Computed values

Q: What does perturbation theory (r2SCAN) give for Hg2Zn2Te3Se (C2)?
A: The ε∞ (AMSET input) is 10.1.